* nitrogen dangling bond with three Ga neighbours plus an added H atom, near the interface of a HfO$_2$ on GaN(0001) stack, 1.2 Å into the GaN from interface 2, the N face, (000-1), of GaN against HfO2: r2SCAN meta-GGA (remark: one site in one model; shallow levels aren't counted; a lower structure may be missing) thermodynamically stable charge state for all Fermi levels in the GaN gap 0.00 e
* adsorbate-free Ru(0001), band of the umbrella of CH3 bonded to Si (2 modes per cell) at the reacting site after the step SiMe3* → SiMe2* + Me* (earlier: SiMe3(NMe2) dissociates at its bond to NMe2), 1.0 nm² cell: r2SCAN+rVV10 (remark: not checked against measurements; the product may have lower forms) IR band intensity per simulation cell (electric field along the surface normal) 7.8 km/mol
* Al2 Sc1 (space group Fd$\bar{3}$m), freestanding [110]-oriented nanowire, 0.46 nm in diameter,, 5 atoms per repeat, as Al3Sc2: PBEsol on rescaled r2SCAN geometries (remark: not checked against measurements) formation energy per atom relative to the bulk compound at 0 K (chemical potential of excess atoms taken from scandium metal) 1.688 eV/atom, 0 K surface excess energy per nominal area with a metallic Sc reservoir for off-stoichiometric atoms 1.75 J m⁻²
* hydroxylated α-phase Al$_2$O$_3$(0001) at 15.3 bridging OH per nm², reaction O-GaMe2* + H2O → O-GaMe(OH)* + CH4 (co-reactant's ligand exchange; following O-H* + GaMe3 → O-GaMe2* + CH4; the grafted Ga is bonded to one O and one OH of the surface), 1.37 nm² cell: HSE06-D3(BJ)//r2SCAN+rVV10 (remark: not checked against measurements) final-state energy with the by-product desorbed, referenced to the isolated reactants -0.71 eV, reaction energy from separated reactants to separated products at the most favorable site found -1.08 eV, ΔE (separated reactants → adsorbed products, before desorption) -0.95 eV, E$_{des}$ of the gas-phase product 0.24 eV
* bare GaAs(110), reaction AlMe3 → AlMe2* + Me* (dissociative adsorption), 1.35 nm² cell: transition-state theory on ωB97M-V//r2SCAN+rVV10 (remark: r2SCAN+rVV10 missed its lab check on barriers) log10(k/s⁻¹) from the adsorbed state at 100 °C 10.2, log10(k/s⁻¹) from the adsorbed state at 200 °C 10.8, log10(k/s⁻¹) from the adsorbed state at 300 °C 11.1, log10(k/s⁻¹) from the adsorbed state at 400 °C 11.4
* 2H-MoTe$_2$ (P63/mmc) substitutionally doped with tantalum to 2.6×10²⁰ cm⁻³ (2% of the molybdenum sites), bulk layered crystal, periodic array of neutral dopants, at the undoped r2SCAN+rVV10 lattice, no spin-orbit coupling: r2SCAN on r2SCAN+rVV10 geometries (remark: not checked against measurements) band velocity at the Fermi surface normalized to the undoped band's (corrected for the dopant array's band folding) 0.94, spectral weight of the unfolded band at the Fermi surface 79 %, Ta band character at E$_F$ 3.6 %, band weight on replaced host atom (undoped, at FS) 1.4 %
* Hf1 O4 Zr1 (space group Pc), fluorine replacing oxygen adjacent to gallium replacing hafnium, polar orthorhombic phase, Hf and Zr in alternate (001) planes, charge -1, spin 1/2, on the O site with 2 Hf and 1 Zr at a mean 2.11 Å, about C1 symmetry, nucleus: Ga with 3 O at 1.97 to 2.00 Å, part of the defect and with the most spin: DD-PBE0 on HSE06 geometries (remark: this charge is never the stable one) ⁶⁹Ga quadrupole coupling constant 17.9 MHz, local spin population from Voronoi analysis 0.496 electrons
* a-InGaZnO (In:Ga:Zn = 2:3:1), O atom (bonded to 2 In and 2 Ga; 3.08 Å from the defect) at an O vacancy holding one H (charge +1; as H on metal; the missing O was bonded to 2 In and 2 Ga; nearest metals In at 2.1 Å, Ga at 2.2 Å, Ga at 2.4 Å, In at 2.5 Å and Zn at 2.9 Å): HSE06 on r2SCAN geometries (remark: such values missed their lab check; a learned potential made the glass) nuclear quadrupole coupling constant C_Q of ¹⁷O 3.51 MHz
* β-ZrF4(100) with one added ZrF4 unit, reaction Zr* + 4 F* + 3 Hacnac(g) → ZrF(acnac)3(g) + 3 HF(g) (acnac = 4-iminopent-2-en-2-olate) at the added Zr atom (originally bonded to 6 F), 1.54 nm² cell: HSE06-D3(BJ)//r2SCAN+rVV10 (remark: r2SCAN+rVV10 missed its lab check on which materials etch) overall reaction energy, normalized per atom removed 2.04 eV
* NiSi2 (space group Fm-3m), Nb migration by the interstitial mechanism: r2SCAN meta-GGA Bader charge on Nb in the most stable configuration 0.72 e, local magnetic moment on Nb in the most stable configuration 0 μB, relaxation volume in the lowest-energy state 17.7 Å3, shortest Nb-Si distance in the lowest-energy state 2.50 Å, shortest Nb-Ni distance in the lowest-energy state 2.80 Å
* a-InGaZnO (In:Ga:Zn = 3:2:1), O atom (bonded to 2 In, 1 Ga and 1 Zn; 3.63 Å from the defect) at an O vacancy (charge 0; the missing O was bonded to 1 In, 2 Ga and 1 Zn; nearest metals Ga at 1.8 Å, In at 1.8 Å, Zn at 2.5 Å, Ga at 2.5 Å and Ga at 3.5 Å): HSE06 on r2SCAN geometries (remark: such values missed their lab check; a learned potential made the glass; the sign means little, as η is near 1) nuclear quadrupole coupling constant C_Q of ¹⁷O 2.45 MHz
* bond scission in adsorbed Ti(CH$_3$)$_2$ yielding Ti(CH$_2$)(CH$_3$)* + H* on the Si/Ti-terminated (131) plane of the C54 polymorph of TiSi$_2$ (Miller indices for a < b < c): RPBE//rev-vdW-DF2 (remark: this method puts whole depositions too far uphill) ΔE$_{rxn}$ (species adsorbed separately) 0.67 eV
* clean AlAs(001)-c(4×4)β, reaction GaCl3(g) → GaCl2* + Cl* (dissociative adsorption) at the two atoms of one dimer (bare As and bare As), the dimer is the middle one of its block, 1.28 nm² cell: RPBE//r2SCAN+rVV10 (remark: r2SCAN+rVV10 missed its lab check on barriers) activation energy E$_a$ measured from the adsorbed state 1.62 eV, E(TS) − E(separated reactants) 1.56 eV, ΔE‡_rev 1.17 eV
* single Ru adatom at a close-packed step of Pt(100): transition-state theory on r2SCAN+rVV10 (remark: this method missed its lab check on barriers) jump rate per path over the step edge to the lower terrace at 25 °C 1.4e-10 s⁻¹, jump rate per path over the step edge to the lower terrace at 100 °C 4.2e-06 s⁻¹, jump rate per path over the step edge to the lower terrace at 250 °C 0.55 s⁻¹, jump rate per path over the step edge to the lower terrace at 400 °C 380 s⁻¹
* H-covered InN(000-1), reaction GaH(g) + H* → GaH2* (insertion in a surface bond) at a surface N atom, H on three top atoms in four, 1.30 nm² cell: r2SCAN+rVV10 ΔZPE‡ (transition state minus adsorbed state) -0.15 eV, zero-point energy correction to the transition-state energy relative to the separated reactants -0.10 eV, ZPE contribution to the adsorption energy of the precursor state before reaction 0.05 eV, ΔE$_{ZPE}$ of the product state, referenced to the separated reactants 0.00 eV
* interstitial H near the interface of Al2O3 on Al0.25Ga0.75N(0001), 4.8 Å into the amorphous Al2O3 from interface 1, the Ga face, (0001), of Al0.25Ga0.75N against Al2O3, bonded to 1 O at charge +1, bonded to 1 Al at charge -1: HSE06 hybrid DFT (remark: one site in one model; the H stays a proton, with its electrons on the stack's own atoms; this method missed its lab check) isotropic hyperfine coupling constant A$_{iso}$ of the 27Al nucleus with the most spin density, charge state 0 387.8 MHz
* gas-phase reaction of RhH(CO)$_3$ with CH$_3$CH$_2$I giving the oxidative-addition product RhH(C$_2$H$_5$)I(CO)$_3$: r2SCAN-D4//ωB97X-D3(BJ) (remark: the same calculation in ωB97M-V missed its lab check on transition metals' reaction enthalpies) ΔH$_r$(T = 298 K) -67.7 kJ/mol
* protonolysis reaction VCl$_4$ + HN(CH$_3$)$_2$ → V(N(CH$_3$)$_2$)Cl$_3$ + HCl in the gas phase: transition-state theory with Eckart tunneling on PW6B95-D3(BJ)//ωB97X-D3(BJ) (remark: the same calculation in ωB97M-V missed its lab check on rates) base-10 logarithm of the limiting high-pressure rate constant k$_∞$ in cm³ molecule⁻¹ s⁻¹ at 100 °C -18.0, base-10 logarithm of the limiting high-pressure rate constant k$_∞$ in cm³ molecule⁻¹ s⁻¹ at 200 °C -17.2, base-10 logarithm of the limiting high-pressure rate constant k$_∞$ in cm³ molecule⁻¹ s⁻¹ at 300 °C -16.6, base-10 logarithm of the limiting high-pressure rate constant k$_∞$ in cm³ molecule⁻¹ s⁻¹ at 400 °C -16.2
* α-cristobalite SiO$_2$(101) surface with 4.9 single silanols/nm², etch step (*O)2SiF2 + HCl(g) + NH3(g) → (*O)SiClF2 + *OH + NH3(g) (HCl breaking the Si-O back bond, with NH3 as the proton's relay; once the site has reacted with 1 HF), 1.63 nm² cell: HSE06-D3(BJ)//r2SCAN+rVV10 with a ωB97M-V cluster correction (remark: r2SCAN+rVV10 missed its lab check on barriers; a higher saddle may lie on the way; the saddle covers only a later part of the step) ΔE‡ measured from the separated reactants -0.37 eV
* calcium- and zirconium-codoped wurtzite AlN, with 16.7% and 16.7% of cation sites occupied, respectively, (0001) film at -1% biaxial strain, one quasi-random Al32Ca8Zr8N48 cell, lowest unconstrained path found for polarization reversal in 48 formula units: r2SCAN+rVV10 transition-state cell volume normalised by the number of cation sites 24.36 Å3, axial ratio c/a of the saddle-point configuration 1.605, computed electronic band gap (at the transition state) 2.30 eV
* elementary step SiN(CH$_3$)$_2$* + H* -> HN(CH$_3$)$_2$* + Si* on the Si-terminated HfSi(210) surface (axes b < c < a): optB88-vdW//rev-vdW-DF2 (remark: the same calculation in rev-vdW-DF2 missed its lab check) activation energy relative to the separately adsorbed reactants 1.62 eV
* Si2CN4 (space group Aea2), K on Si's site, with the pure elements as reservoirs: r2SCAN with HSE06 band edges (remark: not converged with the cell's size; an unsure finite-size correction; not checked against measurements) formation energy for E$_F$ in the middle of the band gap 6.16 eV, most stable charge state with the Fermi level at midgap -3 e
* bare tetragonal SrTiO3(001), SrO-ended, ordered monolayer of the amine C18H39N (R-NH2 → RNH2*, R = octadecyl), 3.3 molecules per nm², 1 per cell: rev-vdW-DF2 (remark: not checked against measurements) SAM formation energy per molecule vs the unfunctionalized surface and gas-phase precursor (negative if exothermic) -2.18 eV, reaction energy per unit area relative to the uncoated surface and gas-phase molecules (negative = favorable) -7.2 eV/nm²
* a-InGaO (In:Ga = 1:2), H atom (of a hydroxyl; nearest O at 1.034 and 1.45 Å; its O has Ga at 2.06 Å (which has 6 O), Ga at 2.08 Å (4 O), In at 2.23 Å (6 O)) at interstitial H (charge -1; as a hydroxyl; nearest metals In at 2.5 Å, In at 2.5 Å, Ga at 2.5 Å, Ga at 2.6 Å and In at 2.6 Å): HSE06 on r2SCAN geometries (remark: such values missed their lab check, which had only other elements; a learned potential made the glass; metals trap two of the electrons, and in HSE06 such forms are almost never as stable as charge +1) ²H quadrupole coupling C_Q (eQV_zz/h) 0.122 MHz, asymmetry parameter of the nuclear quadrupole interaction 0.07